DFT results

r2SCAN gives Bi2ZnF8 (C2/m) a density-of-states mass of conduction electrons of 2.5 mₑ, a N_c at 300 K of 9.7e+19 cm⁻³, an energy difference between the first and second conduction bands of 0.27 eV, a hole mass of 1.7 mₑ, a hole density-of-states effective mass of 3.0 mₑ and a N_V (300 K) of 1.3e+20 cm⁻³.
r2SCAN predicts that PbPuF6 (R-3m) has a density-of-states mass of conduction electrons of 12 mₑ, a N_c at 300 K of 1e+21 cm⁻³, an energy of the next same-spin conduction band above the lowest conduction band of 0.46 eV, a separation between the spin-up and spin-down conduction band minima of 0.99 eV, a hole mass of 2.3 mₑ and a hole density-of-states effective mass of 1.3 mₑ.
r2SCAN predicts that scheelite GdVO4 has a density-of-states mass of conduction electrons of 5.5 mₑ, a N_c at 300 K of 3.3e+20 cm⁻³, an energy of the next same-spin conduction band above the lowest conduction band of 0.03 eV, a hole mass of 3.2 mₑ, a hole density-of-states effective mass of 6.3 mₑ and a N_V (300 K) of 3.9e+20 cm⁻³.
r2SCAN predicts that CsOsC3O3Cl3 (P2_1/c) has a density-of-states mass of conduction electrons of 11 mₑ, a N_c at 300 K of 9.7e+20 cm⁻³, an energy difference between the first and second conduction bands of 0.00 eV, a hole mass of 26 mₑ, a hole density-of-states effective mass of 18 mₑ and a N_V (300 K) of 1.9e+21 cm⁻³.
r2SCAN predicts that Cs2NaPbF6 (Fm-3m) has a density-of-states mass of conduction electrons of 2.4 mₑ, a N_c at 300 K of 9.4e+19 cm⁻³, a hole mass of 6.7 mₑ, a hole density-of-states effective mass of 6.4 mₑ, a N_V (300 K) of 4.1e+20 cm⁻³ and an E(VB) − E(VB−1) in the spin channel of the valence-band maximum of 2.79 eV.
r2SCAN+U gives Ba3Ti3O8 (P-1) a density-of-states mass of conduction electrons of 2.2 mₑ, a N_c at 300 K of 8.2e+19 cm⁻³, an energy of the next same-spin conduction band above the lowest conduction band of 0.02 eV, a hole mass of 1.9 mₑ, a hole density-of-states effective mass of 3.2 mₑ and a N_V (300 K) of 1.5e+20 cm⁻³.
r2SCAN+rVV10 gives Sn3GeTe4 (R3m) a density-of-states mass of conduction electrons of 0.39 mₑ, a N_c at 300 K of 6e+18 cm⁻³, an energy difference between the first and second conduction bands of 0.08 eV, a hole mass of 0.097 mₑ, a hole density-of-states effective mass of 0.16 mₑ and a N_V (300 K) of 1.6e+18 cm⁻³.
r2SCAN+rVV10 gives Sr2SiSe4 (Ama2) a density-of-states mass of conduction electrons of 0.54 mₑ, a N_c at 300 K of 9.8e+18 cm⁻³, an energy difference between the first and second conduction bands of 0.55 eV, a hole mass of 1.4 mₑ, a hole density-of-states effective mass of 1.4 mₑ and a N_V (300 K) of 4.2e+19 cm⁻³.
r2SCAN+U+rVV10 gives CsAgFe2I8 (P-3) a density-of-states mass of conduction electrons of 12 mₑ, a N_c at 300 K of 1e+21 cm⁻³, an energy of the next same-spin conduction band above the lowest conduction band of 0.00 eV, a hole mass of 3.0 mₑ, a hole density-of-states effective mass of 4.1 mₑ and a N_V (300 K) of 2.1e+20 cm⁻³.
r2SCAN gives LaB3O6 (C2/c) a density-of-states mass of conduction electrons of 32 mₑ, a N_c at 300 K of 4.5e+21 cm⁻³, an energy difference between the first and second conduction bands of 0.00 eV, a hole mass of 2.9 mₑ, a hole density-of-states effective mass of 6.2 mₑ and a N_V (300 K) of 3.9e+20 cm⁻³.
r2SCAN+U predicts that BaFe2CmO5 (P4/mmm) has a density-of-states mass of conduction electrons of 8.2 mₑ, a N_c at 300 K of 5.9e+20 cm⁻³, an energy of the next same-spin conduction band above the lowest conduction band of 0.46 eV, a hole mass of 1.7 mₑ, a hole density-of-states effective mass of 4.5 mₑ and a N_V (300 K) of 2.4e+20 cm⁻³.
r2SCAN+rVV10 gives Fr2AgAmBr6 (Fm-3m) a density-of-states mass of conduction electrons of 3.4 mₑ, a N_c at 300 K of 1.6e+20 cm⁻³, an energy of the next same-spin conduction band above the lowest conduction band of 2.66 eV, a hole mass of 2.1 mₑ, a hole density-of-states effective mass of 3.2 mₑ and a N_V (300 K) of 1.4e+20 cm⁻³.